Computed values

Calculations on orthorhombic TiTaCo2Si2 (Amm2) (-1.2% equibiaxial strain in (010)) with r²SCAN+SOC yield a DOS within ~0.2 eV of E_F of 0.667 states/eV per atom, a strain energy per atom of 1.628 meV/atom and an average in-plane normal stress (+ tensile, − compressive) of -1.637 GPa.
Calculations on MoNi6Al (P4/mmm) with rev-vdW-DF2 yield a DOS within ~0.2 eV of E_F of 0.814 states/eV per atom.
With r2SCAN, we obtain for trigonal BeHg2ZnS4 (P3m1) a minimum optical phonon frequency ω_min at the Γ point (imaginary modes negative) of 14.78 1/cm.
With HSEsol+SOC, we obtain for monoclinic Ba2Au (C2/m) a DOS within ~0.4 eV of E_F of 0.811 states/eV per atom.
Calculations on tetragonal CaLa2InN (P4/mmm) with PBEsol (remark: doubtful) yield a Drude plasma frequency for light polarized along c of 2.188 eV.
With SevenNet-0 (machine-learned potential), we obtain for monoclinic Sr2Sc3InO8 (Cm) (+1.5% equibiaxial strain in (100)) (remark: without LO-TO splitting) a highest optical phonon frequency at Γ of 614 1/cm.
With HSE06, we obtain for orthorhombic MgCd2Se3 (Cmc2_1) (-1% equibiaxial strain in (001)) a cell length a of 12.78 Å, a b-axis length of 7.378 Å, a lattice parameter c of 7.068 Å, a ρ of 4.845 g cm⁻³, an avg. NN distance r_NN of 2.592 Å and a shortest Cd–X distance (X in the first shell) of 2.647 Å.
With r2SCAN, we obtain for orthorhombic CaIn2O4 (calcium indate) (Cmcm) a formation energy of -2.2 eV atom⁻¹.